Calculated properties

Os<sub>2</sub>Al<sub>3</sub> (space group I4/mmm), off-stoichiometric, +0.2 at.% Al by RPBE + transition-state theory with r2SCAN vibrations (remark: the same calculation in r2SCAN missed its lab check on diffusion in compounds; uses lower magnetic states in which it wasn't relaxed; a lower path may exist) -> in-plane (basal) diffusion activation energy Q of Os at 300 °C (net atomic transport, not tracer) 2.63 eV, common logarithm of the basal-plane net-transport diffusivity (not the tracer value) of osmium in cm²/s at 100 °C -41.3, common logarithm of the basal-plane net-transport diffusivity (not the tracer value) of osmium in cm²/s at 300 °C -29.0, common logarithm of the basal-plane net-transport diffusivity (not the tracer value) of osmium in cm²/s at 400 °C -25.5